First-principles data

Crystal	Case	Method	Remark	Result
a shorted capacitor of polar (Pca21) Hf0.5Zr0.5O2 (001) between Ti-ended TiN(111) electrodes	8 cation planes thick, ordered alloy, rock-salt TiN strained to fit the film, abrupt single-domain model, polarization counted from cubic fluorite, with 1/2 N added for each outermost cation at its top interface, polarized toward the top interface	r²SCAN+rVV10	not checked against measurements	out-of-plane strain ε_zz in the middle of the film (vs. bulk at the same in-plane lattice constants) 0.2 %; bulk-averaged out-of-plane polar cation–anion offset Δz_bulk 0.29 Å
metal–ferroelectric–metal stack (P4mm PbTiO3 (001) film, VN (001) electrodes, short-circuited)	17 cation planes thick, ending in PbO, rock-salt VN strained to fit the film, abrupt single-domain model	r²SCAN+rVV10	not checked against measurements; the electrode is strained by up to 5.3%	out-of-plane strain ε_zz in the middle of the film (vs. bulk at the same in-plane lattice constants) 0.3 %
short-circuited Pd(001)/BaTiO3(001)/Pd(001) capacitor with a tetragonal P4mm film	17 cation planes thick, ending in TiO2, fcc Pd strained to fit the film, abrupt single-domain model	r²SCAN+rVV10	not checked against measurements	out-of-plane strain ε_zz in the middle of the film (vs. bulk at the same in-plane lattice constants) -0.7 %; bulk-averaged out-of-plane polar cation–anion offset Δz_bulk 0.14 Å
short-circuited V(001)/PbTiO3(001)/V(001) capacitor with a tetragonal P4mm film	16 cation planes thick, ending in TiO2 below and PbO above, bcc V strained to fit the film, abrupt single-domain model, polarized away from the top interface	r²SCAN+rVV10	not checked against measurements; the electrode is strained by up to 7.9%	out-of-plane strain ε_zz in the middle of the film (vs. bulk at the same in-plane lattice constants) -0.7 %